r²SCAN gives the L10 NiCu (110) surface (6.9 Å slab) an E$_{vac}$ − E$_F$ of 4.83 eV.

r²SCAN predicts that the orthorhombic ZrRuP (010) surface (3.9 Å slab) has an E$_{vac}$ − E$_F$ of 3.99 eV.

r²SCAN predicts that the (110) surface of Ti (Fm-3m) (8.6 Å film) has an E$_{vac}$ − E$_F$ of 3.28 eV. As measured, Ti (P63/mmc) has a work function of 4.45 eV (photoelectric).

PBE+D3(BJ) predicts that a free-standing 2D crystal of CuAlAsI (R3m) (1-layer) (remark: doubtful) has an E$_{vac}$ − E$_F$ of 4.26 eV.

revPBE gives the (10-10) surface of hcp Ag (P63/mmc) (12.4 Å film) an E$_{vac}$ − E$_F$ of 4.08 eV. When Ag (phase not stated) is measured, the work function is 4.26 eV (relatively uncertain value, photoemission).

GGA-PBE gives the YNbSi$_4$ (010) surface (Amm2) (5.5 Å slab) an E$_{vac}$ − E$_F$ of 4.15 eV.

r²SCAN gives the AgCu$_2$Sn (100) surface (Pmn2$_1$) (8.9 Å slab) an E$_{vac}$ − E$_F$ of 4.55 eV.

GGA-PBE predicts that a (001)-oriented film of NiSi (with a thickness of about 11 Å) has an E$_{vac}$ − E$_F$ of 4.40 eV.

GGA-PBEsol predicts that the PtPdSi$_2$ (100) surface (Pmn2$_1$) (8.8 Å slab) has an E$_{vac}$ − E$_F$ of 4.93 eV.

GGA-PBE gives the MnCoAlSi (110) surface (F-43m) (7.9 Å slab) (remark: doubtful) an E$_{vac}$ − E$_F$ of 4.77 eV.

DFT-LDA predicts that the (110) surface of cubic BAs (F-43m) (5.1 Å film) has an E$_{vac}$ − E$_F$ of 5.59 eV.

GGA-PBEsol predicts that the Ti$_2$CS MAX phase (11-20) surface (6.3 Å slab) has an E$_{vac}$ − E$_F$ of 3.87 eV.

rev-vdW-DF2 predicts that a sheet of TiPtSe2Te2 (remark: doubtful) has an E$_{vac}$ − E$_F$ of 5.11 eV.

GGA-PBE predicts that the PtPdGeSi (100) surface (Pmn2$_1$) (5.4 Å slab) has an E$_{vac}$ − E$_F$ of 4.61 eV.

r²SCAN predicts that a free-standing 2D crystal of black As (N = 5 layers) has an E$_{vac}$ − E$_F$ of 4.25 eV. Experiment gives As (R-3m) a work function of 3.75 eV (photoelectric).

GGA-PBEsol predicts that a neutral Sb-on-Te antisite defect (next to 3 Bi and 3 Sb) in a sheet of BiSbTe$_3$ (20-atom simulation cell) has an E$_{vac}$ − E$_F$ of 4.98 eV.